Calculated properties

Crystal, Case, Method, Remark, NQCC C_Q for ¹⁷O [MHz]
low-density non-crystalline InGaZnO4 (mass density 4.75 g/cm³), "O atom (bonded to 1 In and 2 Ga at 1.85 to 2.16 Å), defect-free, quenched sample 3", HSE06 on r2SCAN geometries, such values missed their lab check; a learned potential made the glass, 5.16